Task: estimate the transition-state theory on r²SCAN+rVV10 result for the reaction O-H* + Hf(MeCp)2Me2 → O-Hf(MeCp)2Me* + CH4 (Hf(MeCp)2Me2 = dimethylbis(methylcyclopentadienyl)hafnium) at a full inhibitor layer of butanethiol (bound by BuSH + OH* → C4H9S* + H2O; 3.3 per nm²) on amorphous HfO2 with 6.7 OH/nm² (1.19 nm² cell, gas at 10 Pa) (remark: not checked against measurements; a surface atom is drawn up, over an unknown barrier; an unconfirmed saddle; one patch of a glass that a learned potential made; with estimated vibrations).
Answer: log10 of the net rate per site in s⁻¹ at 150 °C, ignoring competing reactions -20.7, log10 of the net rate per site in s⁻¹ at 250 °C, ignoring competing reactions -17.3 and log10 of the net rate per site in s⁻¹ at 350 °C, ignoring competing reactions -15.1

Task: estimate the PBEsol (partly with r²SCAN force constants) + T-matrix and Boltzmann transport result for a substitutional tungsten impurity at the zinc site in indium gallium zinc oxide (ZnInGaO4) [R3m] (ordered model, charge +4, no free-carrier scattering, averaged over directions) (remark: the same calculation in r2SCAN missed its lab check on dopants that give free carriers; the defect's scattering is probably a little low; the real, disordered material conducts heat much less well).
Answer: lattice thermal conductivity at 300 K for a defect concentration of 1 × 10¹⁷ cm⁻³ 23.2 W m⁻¹ K⁻¹, phononic thermal conductivity at 300 K with 1 × 10¹⁸ defects per cubic centimeter 22.9 W m⁻¹ K⁻¹, lattice thermal conductivity at 300 K for a defect concentration of 1 × 10¹⁹ cm⁻³ 21.0 W m⁻¹ K⁻¹, lattice contribution to the thermal conductivity at 300 K with 1 × 10²⁰ defects per cm³ 14.3 W m⁻¹ K⁻¹ and kL (300 K, defect conc. 1e21 cm⁻³) 6.74 W m⁻¹ K⁻¹

Q: What does harmonic transition-state theory on optB88-vdW//rev-vdW-DF2 give for Ru(C2H5)Cl(CO)3* → Ru(C2H4)Cl(CO)3* + H* on Ru(0001) (remark: the same calculation in rev-vdW-DF2 missed its lab check on barriers; a ligand is bound by another atom than usual; further bonds break past the saddle)?
A: The log10(k1/s⁻¹), forward step, T = 200 °C is 1.7, the log10(k1/s⁻¹), forward step, T = 300 °C is 3.6, the log10(k1/s⁻¹), forward step, T = 400 °C is 5.0 and the common logarithm of the rate constant of the back reaction in s⁻¹ per site, at 300 °C and unit coverages is -0.9.

Q: What does r²SCAN+rVV10 give for the band of the antisymmetric Si-H stretch of SiH2 bonded to two Si (one mode per cell) at the reacting site before the step SiH2* → Si* + H2(g) (bridging the two atoms of one dimer (Si and Si)) on (2×1)-reconstructed Si(001) with all other surface sites left bare (2.4 nm² cell) (remark: not checked against measurements; this method's intensities are noisy on Si and Ge, and weak ones by twofold or more)?
A: The IR intensity per cell with the field normal to the surface is 0.2 km/mol.

Q: What does rev-vdW-DF2 give for the CH2CC* fragmentation step giving CH2* + C2* on an Mo(111) slab (remark: this method missed its lab check)?
A: The energy barrier for the surface reaction from the adsorbed initial state is 0.85 eV.

Task: estimate the GGA-PBEsol result for the band of the symmetric C-H stretch of CH3 bonded to O (3 modes per cell) at the reacting site after the step O-H* + Hf(OMe)4 → O-Hf(OMe)3* + MeOH on α-cristobalite SiO2(101) with 4.9 single silanols per nm² (1.6 nm² cell) (remark: such values missed their lab check in r2SCAN+rVV10; the product may have lower forms).
Answer: intensity-weighted average harmonic wavenumber 2913 1/cm

Task: estimate the r²SCAN+rVV10 result for the reaction HfCpCl3 → Hf(C5H5)Cl2* + Cl* (HfCpCl3 = trichloro(cyclopentadienyl)hafnium) at a full inhibitor layer of acetylacetone (enol) (bound by Hacac → C5H7O2* + ½ H2; 2.7 per nm²) on clean (111) facet of Cu (1.48 nm² cell) (remark: the inhibitors move aside, over an unknown barrier).
Answer: d(Hf–Cl) of the reacting pair at the TS 3.29 Å, d(Hf–Cu) of the reacting pair at the TS 2.63 Å and d(Cl–Cu) of the reacting pair at the TS 2.46 Å

Task: estimate the transition-state theory on rev-vdW-DF2//r²SCAN+rVV10 result for HfCl4 adsorbed on a full inhibitor layer of butanethiol (bound by BuSH → C4H9S* + ½ H2; 5.4 per nm²) on clean (111) facet of Pt (1.67 nm² cell, gas at 10 Pa) (remark: not checked against measurements; with estimated vibrations).
Answer: log10 of the equilibrium fractional coverage by the intact molecule at 250 °C, ignoring reactions -10.4

Task: estimate the r²SCAN+rVV10 result for a single Hf adatom on suspended graphene containing a H-passivated divacancy, one H on each of its 4 edge atoms (remark: not checked against measurements; leaving the opening costs more).
Answer: activation energy for penetration of the sheet from the site where it lands 1.19 eV

Task: estimate the PBEsol (partly with r²SCAN force constants) + T-matrix and Boltzmann transport result for In on Zr's site in monoclinic ZrO2 [P21/c] (charge -1, no free-carrier scattering, averaged over directions) (remark: the same calculation in r2SCAN missed its lab check on dopants that give free carriers; the defect's scattering is probably a little low; the host's anharmonic force constants fit less well than usual).
Answer: lattice thermal conductivity at 300 K for a defect concentration of 1 × 10¹⁷ cm⁻³ 10.7 W m⁻¹ K⁻¹, phononic thermal conductivity at 300 K with 1 × 10¹⁸ defects per cubic centimeter 10.7 W m⁻¹ K⁻¹, lattice thermal conductivity at 300 K for a defect concentration of 1 × 10¹⁹ cm⁻³ 10.6 W m⁻¹ K⁻¹, lattice contribution to the thermal conductivity at 300 K with 1 × 10²⁰ defects per cm³ 10.0 W m⁻¹ K⁻¹ and kL (300 K, defect conc. 1e21 cm⁻³) 7.24 W m⁻¹ K⁻¹

Task: estimate the rev-vdW-DF2 on r²SCAN+rVV10 geometries result for the reaction Hf-O + HF → Hf-F + H-O of one molecule with one Hf-O bond in amorphous Hf2Si2O5N2 (at one 2.23 Å bond picked as typical, with the attacked Hf bonded to 3 O and 2 N, and the leaving O to 1 Si and 2 Hf at angles of 117° and 129° to the bond) (remark: the same calculation in r2SCAN+rVV10 missed its lab check on reaction energies; a learned potential made the glass; other bonds change too; the search is unsure in glasses with a metal; the molecule falls apart with no barrier).
Answer: energy change on reaction, starting from the free gas and the gas-free glass (negative when favoured) 0.29 eV